Compound	Symmetry	Case	Theory	Remark	Result
2H-MoS2	P63/mmc, no. 194	defect pair of C replacing S and W replacing Mo, 2H structure, lattice parameters fixed at measured values, net charge 0	DFT (r2SCAN)	-	Bader charge on a single S atom at 2.3 Å from the defect centre -0.58 e; avg. Bader charge (2 Mo sites, 2.4 Å from defect center) 1.32 e; avg. Bader charge (2 S sites, 2.6 Å from defect center) -0.65 e; avg. Bader charge (2 S sites, 3.1 Å from defect center) -0.66 e; avg. Bader charge (2 Mo sites, 3.3 Å from defect center) 1.26 e; Bader charge on a single S atom at 3.4 Å from the defect centre -0.63 e
zinc-blende ZnS(110), with one H2S for each top Zn, a third of them split into SH and H	-	surface S atom (bonded to H and Zn; accepting an H bond from N, donating an H bond to S; level with the adsorbate-free surface's top heavy atom) beside reacted SiMe3(NMe2) (turned into C5H16NSi (with H from the slab, with no bond to the surface)), coverage 0.82 per nm²	r2SCAN on r2SCAN+rVV10 geometries	the surface is metastable, as it has a lower form; other products may be lower	initial-state Bader charge of S (no core hole) -0.57 e; Q_Bader of S (final state, incl. core-hole charge) -0.37 e